First-principles data

Calculations on Cd7BeSeTe7 (space group R3m) with SevenNet-0 (machine-learned potential) (remark: without LO-TO splitting) yield a highest optical phonon frequency at Γ of 439 cm⁻¹. With r²SCAN, we obtain for ordered Hf2Fe2AuRhAl0.5In1.5 (space group Fmm2) a ΔE_f of -0.34 eV per atom. Calculations on ordered Ga2Sb1.5As3.5 (space group R3) (using the Ga4Al3As7 cell parameters) with r²SCAN yield a density of electronic states g(E) within roughly 0.4 eV on either side of the Fermi level of 0.340 states/eV per atom. With GLLB-SC, we obtain for InS (space group Pnnm) (+3% [100] uniaxial strain) (remark: doubtful) a directional harmonic mean hole mass ⟨1/m_h*⟩⁻¹ of 0.740 mₑ. With HISS, we obtain for COSe (space group R3m) (at p = 1 GPa) a calculated minimum direct band gap of 5.638 eV and a directional harmonic mean hole mass ⟨1/m_h*⟩⁻¹ of 1.932 mₑ. Calculations on GaAl4BP6 (space group Cm) (+3% strain along the [010] axis, no transverse cell relaxation) with r²SCAN yield a m_e* of 0.37 mₑ. Calculations on MnCo2Ni9 (space group I4/mmm) (I4/mmm ordering, 56% unlike pairs) with r²SCAN yield a volume of 10.8 Å^3/atom. With r2SCAN+D3(BJ), we obtain for C12H4F4Cl2O2 (space group P-1) a directional harmonic mean hole mass ⟨1/m_h*⟩⁻¹ of 2.222 mₑ, a G_H of 3.55 GPa, a polycrystalline Young's modulus (Hill) of 9.59 GPa and a Poisson's ratio (Voigt–Reuss–Hill average) of 0.349. Calculations on fergusonite YNbO4 (space group C2/c) ((010) plane strained biaxially by -0.75%) with HSE06 yield a maximum first-shell bond length around niobium of 1.910 angstrom and an ε_⊥ (normal to the (010) plane) of 0.545 %. Calculations on ordered Al2Sn0.5Si0.5S (space group I-4) with HSE06 yield a volume of 23.1 Å^3/atom. Calculations on La3BiSe2 (space group P-3m1) with vdW-DF2 yield a density of electronic states g(E) within roughly 0.2 eV on either side of the Fermi level of 0.679 states/eV per atom. Calculations on LaAg2O4 (space group I41/a) with SevenNet-l3i5 (machine-learned potential) yield a ΔE_f of -1.35 eV per atom. Calculations on BaPb2Hf3O9 (space group Cmmm) with BEEF-vdW yield a volume of 14.6 Å^3/atom. Calculations on corundum-type Mg4Ta2O9 ((0001) plane strained biaxially by +0.75%) with HSE06 yield a calculated band-gap energy of 5.88 eV. With PBEsol, we obtain for ordered In0.6Al0.3Ga0.1P (space group Pm) ((100) plane strained biaxially by -4.5%) a volume of 21.9 Å^3/atom. Calculations on Zr2Rh (space group I4/mmm) with r²SCAN yield a ΔE_f of -0.61 eV per atom. Calculations on CsVCl3 (space group P63/mmc) ((0001) plane strained biaxially by +1.5%) with PBEsol (remark: doubtful: the run may have ended in a false, metastable or unconverged electronic or spin state) yield a total magnetic moment per atom of 0.45 Bohr magnetons per atom. With r²SCAN, we obtain for ZrSi (space group Cmmm) a ΔE_f of -0.56 eV per atom. In the lab, ZrSi (orthorhombic) shows a formation enthalpy of -35.4 kcal/mol. With Stillinger-Weber (force field), we obtain for ordered Hg0.6Zn0.4S0.2Te0.8 (space group R3m) a G_H of 15.23 GPa, a polycrystalline Young's modulus (Hill) of 41.30 GPa, a stiffness matrix element C11 of 64.25 GPa, a stiffness matrix element C12 of 36.80 GPa, a stiffness matrix element C13 of 37.04 GPa and a stiffness matrix element C33 of 82.12 GPa. With HSE06, we obtain for LiAgPb2S3 (space group Cm) (using the NaLiPb2S3 cell parameters) a calculated minimum direct band gap of 2.085 eV and a directional harmonic mean hole mass ⟨1/m_h*⟩⁻¹ of 0.881 mₑ. Calculations on Cr3Sn (space group Pm-3n) with r²SCAN yield a bulk modulus B of 217 GPa. With PBEsol+DMFT, we obtain for FeV2InN (space group P4/mmm) a largest persistent d-electron local moment in the paramagnet of 1.298 Bohr magnetons, a maximum instantaneous local moment of a d shell of 2.087 Bohr magnetons and a QP mass enhancement of 2.454. Calculations on W2Mo2NbCrC6 (space group Cm) with r²SCAN yield a cell length a of 5.820 angstrom, a lattice parameter b of 5.616 angstrom, a lattice parameter c of 7.675 angstrom, a calculated density of 10.47 g/cm³, a nearest-neighbor distance averaged over all atoms of 2.156 angstrom and a β angle of the conventional unit cell of 100.9 degrees. Calculations on SrVI4 (space group P2/m) with PET-OMat-S+D3(BJ) (machine-learned potential) yield a G_H of 8.85 GPa, a polycrystalline Young's modulus (Hill) of 22.37 GPa and a Poisson's ratio (Voigt–Reuss–Hill average) of 0.264. With SevenNet-0 (machine-learned potential), we obtain for ScPt2Ga7 (space group I4/mmm) a G_H of 14.09 GPa, a polycrystalline Young's modulus (Hill) of 40.12 GPa, a stiffness matrix element C11 of 122.3 GPa, a stiffness matrix element C12 of 55.89 GPa, a stiffness matrix element C13 of 82.00 GPa and a stiffness matrix element C33 of 106.1 GPa. With PBEsol, we obtain for Zn6Si2NF (space group Fm-3m) a ΔE_f of 0.23 eV per atom. With LAK, we obtain for Al3BN2P2 (space group P3m1) a ΔE_f of -0.76 eV per atom. With BLYP, we obtain for Zr2PtNi3In2 (space group P-4m2) a density of electronic states g(E) within roughly 0.2 eV on either side of the Fermi level of 0.782 states/eV per atom. Calculations on Cr2OSeBr2 (space group Pmmn) (at p = 1 GPa) with vdW-DF-cx yield a maximum local spin moment of 3.225 Bohr magnetons. With MS-B86bl, we obtain for Ti3RuRh2 (space group P4/mmm) a density of electronic states g(E) within roughly 0.2 eV on either side of the Fermi level of 0.972 states/eV per atom. With PBE+U, we obtain for RbFe2F5 (space group Imma) a maximum local spin moment of 3.790 Bohr magnetons. Calculations on Cr2P (space group Pnma) with AM05 yield a total magnetic moment per atom of 0.32 Bohr magnetons per atom.